bare TiN (100) substrate, surface Ti atom (bonded to 5 N, and to Si of the adsorbate; level with the adsorbate-free surface's top heavy atom) beside the adsorbed product of the step SiH(NMe2)3 → SiH(NMe2)2* + NMe2*, coverage 0.86 × 10¹⁴ cm⁻² by r²SCAN ΔSCF on r²SCAN+rVV10 geometries (remark: its lab check passed, but had no case like this; the program warned about the relaxation's electronic state; the product may have lower forms) -> XPS chemical shift of Ti 2p3/2 from the substrate component 0.05 eV, initial-state component of the Ti 2p3/2 binding energy shift with respect to the substrate line 0.00 eV, final-state (screening) contribution to the Ti 2p3/2 binding energy shift from the substrate line 0.05 eV
bare anatase TiO2(101), surface Ti atom (bonded to 5 O, and to Cl of the adsorbate; 0.8 Å below the adsorbate-free surface's top heavy atom) beside reacted SiH2Cl2 (split into ClH2Si (on O and Ti) and Cl (on Ti)), coverage 0.86 per nm² by HSE06 ΔSCF on r²SCAN+rVV10 geometries (remark: its lab check passed, but had no case like this; other products may be lower; less sure for a transition metal in a compound) -> XPS chemical shift of Ti 2p3/2 from the substrate component -0.16 eV